Simulation summary

Ca2Ru2N3 (C2/m); LDA; density of states within about 0.2 eV of the Fermi level 0.672 states/eV per atom